First-principles data

With r2SCAN, we obtain for Y5Zr3N8 in R-3m a volume of 13 Å³ per atom.

Calculations on a random alloy of Ti1.5V2.5O7 in P1 with r2SCAN+U yield a volume of 10 Å³ per atom.